First-principles data

Task: estimate the r²SCAN+rVV10 result for Al0.52Si0.48O1.74 glass (remark: a learned potential made the glass).
Answer: density ρ 2.641 g/cm^3, elastic modulus (E) 93.6 GPa, mean cationic coordination number ⟨CN⟩ 4.18, average bond length 1.717 angstrom and formation energy relative to the pure elements -3.04 eV atom⁻¹